{"compound": "SrAsP2", "space_group": "P-1", "method": "evGW0@PBEsol", "computed bandgap [eV]": 1.06}
{"compound": "Ba2MgAs2", "space_group": "Cmc2_1", "method": "WC", "computed bandgap [eV]": 0.79}